Formula & Symmetry & Method & Remark & Maximum zone-center phonon frequency (no LO-TO splitting) [cm⁻¹] \\
\hline
La₂Pd₃Zn₆ & P-62m, hexagonal & PBEsol & without LO-TO splitting & 222 \\
Cs₂PbZn₂S₄ & C2/m, monoclinic & MACE-MPA-0 (machine-learned potential) & without LO-TO splitting & 285 \\